rutile tin dioxide, Ir-on-Sn substitution (Ir<sub>Sn</sub>), charge +2, spin 1/2, about D2h symmetry by PBEsol on HSE06 geometries -> total iridium spin population 0.47 electrons, total oxygen spin population 0.52 electrons, total tin spin population 0.01 electrons